Si(100)-(2×1), with one F on each dimer atom, N atom (bonded to 2 C and Ta, and to Si of the surface) of intact adsorbed Ta(NMe2)5, coverage 0.85 per nm² / PBEsol ΔSCF on r2SCAN+rVV10 geometries (remark: its lab check passed, but had no case like this; at best metastable, as a reacted form is lower) / N 1s BE (vs. E$_{vac}$ of the adsorbate-free surface, one-point calibration to experiment): 405.16 eV
a C dangling bond (backed by three Si, a C adatom on the hollow site) with added H near the interface of SiO2 on the polar faces of 4H-SiC (model 3), 0.4 Å into the amorphous SiO2 from interface 1, the Si face, (0001), of 4H-SiC against SiO2 / HISS (remark: one site in one model; shallow levels aren't counted; a lower structure may be missing) / charge state of lowest formation energy for E$_F$ from E$_v$ to E$_c$ of 4H-SiC: 0.00 e
gaseous YH(NEtMe)2, name: bis(ethylmethylamido)hydridoyttrium / binary-encounter-Bethe (BEB) theory on Hartree-Fock orbitals with an ωB97M-V threshold (remark: not checked against measurements) / total ionization cross section at an incident electron energy of 50 eV: 24.4 Å² / total ionization cross section at an incident electron energy of 70 eV: 25.8 Å² / total ionization cross section at an incident electron energy of 100 eV: 25.1 Å² / total ionization cross section at an incident electron energy of 200 eV: 19.8 Å² / total ionization cross section at an incident electron energy of 500 eV: 11.6 Å² / total ionization cross section at an incident electron energy of 1000 eV: 7.02 Å²
single Ta-for-Mo substitution in a freestanding 2H-MoS$_2$ monolayer strained in plane to ε$_{xx}$ = ε$_{yy}$ = −2% / r2SCAN+rVV10 / preferred charge state when the Fermi level lies at the middle of the band gap: -1 e
AlF$_2$I(ads) → AlFI(ads) + F(ads) on NiAl(100) / non-spin-polarized r2SCAN+rVV10//rev-vdW-DF2 in VASP (remark: the same calculation in rev-vdW-DF2 missed its lab check; these minima needn't be the lowest) / activation barrier of the forward step, referenced to the local minimum just before the saddle point: 0.609 eV / reverse reaction barrier, E$_b$,rev, from the minimum reached by downhill relaxation from the TS to the product side: 0.022 eV
vacuum-separated Hf$_{0.5}$Zr$_{0.5}$O$_2$ (100) slab containing 6 cation planes and constructed from the non-centrosymmetric orthorhombic structure (space group Pca2_1), P ∥ c, alternating Hf/Zr planes, 1 NH$_3$(ads)/26 Å² on each face / LDA on r2SCAN+rVV10 geometries (remark: not checked against measurements; the bare film is only metastable) / reaction energy per NH$_3$ taken up by the bare film (negative if exothermic): -1.793 eV
the reaction MoBr4* → MoBr3* + Br* on Mo(110) precovered with 10.7 O per nm², 1.12 nm² cell / RPBE//rev-vdW-DF2 (remark: the layer has a lower arrangement that the search missed; the layer rearranges into a higher form than its reference, and a lower one may exist; the clean surface's value is doubtful) / coverage-induced shift of the transition-state energy from its clean-surface value, both relative to the gas phase: 3.66 eV
monoclinic HfO2 (space group P21/c), Ti on Hf's site next to interstitial N, net spin 0 μB at charge -1 and 1 μB at charge -2, in a metastable form at charge -2 / r2SCAN (remark: one charge is never the lowest (negative U)) / ΔQ in the one-dimensional configuration coordinate diagram (-1/-2): 4.72 amu^½ Å / maximum ionic displacement between the -1 and -2 charge states: 0.61 Å
heavily manganese-doped β-Ga$_2$O$_3$ (C2/m) with dopants occupying 8.33% of the gallium sites (3.2×10²¹ atoms/cm³), neutral impurity under periodic boundary conditions, site surrounded by 6 O, site-symmetry group m (C$_s$), cell held at the undoped r2SCAN lattice, without spin-orbit coupling / r2SCAN (remark: not checked against measurements; another form is close in energy, and other methods may prefer it) / calculated average energy of the second-lowest majority-spin Mn d gap state above the VB edge: 2.70 eV / calculated bottom of the second-lowest majority-spin Mn d level in the gap (above the valence band edge): 2.49 eV / calculated top of the second-lowest majority-spin Mn d level in the gap (above the valence band edge): 2.80 eV / occupation of the second-lowest majority-spin Mn d level in the band gap: 0.0 % / share on Mn of the second-lowest majority-spin Mn d level in the gap: 65 %
TiO$_2$(110) (rutile, clean surface), C atom (in C5HF6O2; bonded to 3 F and C; one of 2 alike) of reacted hexafluoroacetylacetone (enol) (split into C5HF6O2 (on Ti) and H (on O)), adsorbed at a surface density of 0.87 × 10¹⁴ per cm² / r2SCAN on r2SCAN+rVV10 geometries (remark: other products may be lower) / net Bader charge of the carbon atom in the ground state: 1.88 e / Bader charge on C in the core-hole state, including the charge of the hole: 0.91 e / screening electrons gained by the adsorbate with the core hole (Bader count, which overstates charge transfer): 0.15
BiSbTe$_3$ (space group P2/m), vanadium dopant on an antimony site, ordered alloy / DD-RSH-CAM (remark: a further charge may be stable; this method missed its lab check) / highest stable charge state: 0.00 e / lowest stable defect charge state: -1 e
amorphous In-Zn-O with In:Zn = 2:1, Zn atom (bonded to 4 O at 1.93 to 1.99 Å), defect-free quenched configuration #8 / r2SCAN with semicore states (remark: such values missed their lab check; a learned potential made the glass) / ⁶⁷Zn quadrupolar coupling constant C_Q: -16.2 MHz
monoclinic P21/c HfO$_2$ with 12.5% cation-site Sc doping and 3.12% of O sites vacant for charge compensation, coherent with the (001) plane of the polar phase at 0% biaxial strain, in its own most stable orientation, one SQS supercell (Hf$_{28}$Sc$_4$O$_{62}$) / r2SCAN+rVV10 (remark: not checked against measurements) / average clamped static dielectric constant: 16.7 / out-of-plane static permittivity at fixed strain, long axis along the film normal and twofold axis in plane: 14.8 / mean optical dielectric constant: 4.52 / lowest eigenvalue of the clamped static dielectric tensor: 14.3 / ε$_2$^S (static, ε$_1$^S ≤ ε$_2$^S ≤ ε$_3$^S, principal values): 17.9 / maximum principal static dielectric constant, strain-clamped: 17.9
c-In$_2$O$_3$, interstitial nitrogen atom (N$_\text{i}$), net magnetization 0 μB (q = +3), 1 μB (q = +2) / HISS (remark: the host also self-traps holes; such values missed their lab check) / vertical valence-band-to-defect transition energy, initial charge +3: 2.99 eV
zincblende GaP, mercury dopant on a gallium site (Hg$_\text{Ga}$), charge 0, spin 1/2, about Cs symmetry, nucleus: P with 3 Ga at 2.33 to 2.34 Å and 1 Hg at 2.54 Å, with the most spin / PBEsol on HSE06 geometries (remark: probably depends on the cell's size; sensitive to the k-mesh) / N↑ − N↓ in the atom's Voronoi cell: 0.115 electrons
CH2CHC adsorbed on Pt(111) / r2SCAN+rVV10//rev-vdW-DF2 (remark: the same calculation in rev-vdW-DF2 missed its lab check) / E$_f$ (vs. CH$_4$(g), H$_2$(g)): 2.64 eV